Computed values

formula	symmetry	system	lab value	functional	remark	result
RhAl3	Pm-3n, #223	-	-	PBEsol	-	room-temperature resistivity 20.6 micro-ohm cm
Ag3SeF	R3, #146	-	-	PBEsol+D3	doubtful: it relaxed to a cell whose proportions differ from the given one's by over 8%	V/N 17.9 Å3/atom
K4IBrCl2F4	Amm2, #38	-4.5% isotropic strain within the (001) plane	-	ωB97X	-	theoretical Eg (direct) 8.310 eV
ordered Mg0.25Zn0.75S0.5Te0.5	Amm2, #38	-	-	r2SCAN	-	theoretical Eg (direct) 1.493 eV
KAlS2	I-4m2, #119	-	-	HSE06	-	V/N 22.8 Å3/atom
Y3Ag2Al	P4/mmm	-	-	HSE06	-	theoretical band gap Eg 0.00 eV
ordered Zr0.5Hf0.5S1.5Te0.5	P3m1, #156	-0.5% isotropic strain within the (0001) plane	-	OFR2	-	mean density of states in a window of roughly ±0.2 eV centred on EF 0.244 states/eV per atom
Mg4AuCu	I422, #97	-	-	BLYP	-	mean density of states in a window of roughly ±0.2 eV centred on EF 0.366 states/eV per atom
BaPtZnGa2	I-4m2	-	-	r2SCAN	-	mean density of states in a window of roughly ±0.2 eV centred on EF 0.561 states/eV per atom; direction-averaged Drude plasma frequency 4.725 eV; Drude plasma frequency for light polarized in the basal plane 4.986 eV; bare c-axis plasma frequency ωp,c 4.152 eV; direction-averaged resistivity scaling figure of merit (ρ0λ) 15.89 10⁻¹⁶ Ω m²; basal-plane ρλ 13.78 10⁻¹⁶ Ω m²
RuAu	P4/nmm, #129	-	-	HISS	-	lowest ω_opt(Γ) (< 0 if imaginary) 64.39 cm-1
SiBr2Cl	C2/m, #12	-	-	evGW@r²SCAN	-	theoretical Eg (direct) 7.769 eV
zinc blende mercury telluride	-	+2.4% isotropic strain within the (001) plane	-	LAK	-	strain energy 4.439 meV atom⁻¹; half-trace of the in-plane stress tensor (compression negative) 0.777 GPa
HfNb3Si2C6	P3m1, #156	-	-	WC	-	formation enthalpy 0.06 eV atom⁻¹
ordered Cd0.75Zn0.25S0.5Te0.5	Pmm2, #25	-	-	r2SCAN	-	lattice parameter along the a axis 4.299 Å; b 4.351 Å; lattice constant c 12.13 Å; theoretical density 5.284 g cm⁻³; ⟨dNN⟩ 2.601 Å
CaZrPd2	P4/mmm, #123	-	-	LDA (VWN)	doubtful	average vF 4.270 10⁵ m/s
ordered Ga0.875Al0.125N	P3m1, #156	-	-	PBEsol	without LO-TO splitting	maximum zone-center phonon frequency (no LO-TO splitting) 780 cm-1
Ta5Cr	C2/m, #12	-	-	BLYP	-	mean density of states in a window of roughly ±0.2 eV centred on EF 1.254 states/eV per atom
Nb2TiSnS8	P-1	-	-	r2SCAN	doubtful: it includes the strain energy of another functional's geometry	formation enthalpy -1.01 eV atom⁻¹
Mg2ScPd3	P4/mmm, #123	-	-	BEEF-vdW	without LO-TO splitting	maximum zone-center phonon frequency (no LO-TO splitting) 283 cm-1
wurtzite AlN	P63mc	-	band gap 6.2 eV (wurtzite, 300 K, direct)	BLYP	-	theoretical Eg (direct) 4.570 eV
Hf4AlN2Te	P-6m2, #187	-	-	HSE06	doubtful: it includes the strain energy of another functional's geometry	formation enthalpy -1.04 eV atom⁻¹
scandium aluminate (ScAlO3)	R3c, #161	-	-	PBEsol	-	theoretical band gap Eg 4.75 eV
aluminum oxide (Al2O3)	R3m, #160	-1.2% isotropic strain within the (10-10) plane	unstrained Al2O3 (trigonal, R-3c): electron mobility 3 cm²/(V s)	PBEsol on HSE06 bands + SOC	-	orientation-averaged electron mobility at room temperature 231.1 cm²/Vs; mean electron mobility in the plane of strain at room temperature 227.6 cm²/Vs; electron mobility μ⊥ (perpendicular to the strained plane, T = 300 K) 238.2 cm²/Vs
EuCu2Sn2	C2/m, #12	constrained to the CaCu2Sn2 lattice	-	HSE06	-	total magnetic moment per atom 1.41 μ_B/atom
ordered Ta0.75Nb0.25As0.5P0.5	Cm, #8	-	-	PBEsol	-	aggregate shear-wave velocity VS 3.165 km s⁻¹; Debye temperature (elastic) 413.9 K
CsMgBeI5	P1, #1	-	-	DD-RSH-CAM	-	theoretical Eg (direct) 6.206 eV
TaVN2	Pmn21, #31	-	-	LAK	doubtful: it includes the strain energy of another functional's geometry	formation enthalpy -0.86 eV atom⁻¹
YNbSe4	C2/c	+2% biaxial strain in the (010) plane, other dimensions held	-	r2SCAN	-	⟨dNN⟩ 2.603 Å; d_min(Nb–first shell) 2.456 Å; first-shell Nb bond distance (max.) 2.743 Å
ScTaB4	Immm, #71	-	-	r2SCAN	-	dimensionless electron–phonon coupling λel-ph 0.163; electronic mean free path at room temperature 30.35 nm
CdPbSnS3	Pmn21, #31	-	-	PET-MAD-S 1.6 (machine-learned potential)	-	formation enthalpy -0.63 eV atom⁻¹
Rb2PbZnF6	Fm-3m, #225	P = 7.5 GPa	-	HSE06	-	theoretical Eg (direct) 6.192 eV
mercury(II) cyanamide (HgCN2)	P21/c, #14	-3% isotropic strain within the (010) plane	-	r²SCAN+rVV10	without LO-TO splitting	maximum zone-center phonon frequency (no LO-TO splitting) 2094 cm-1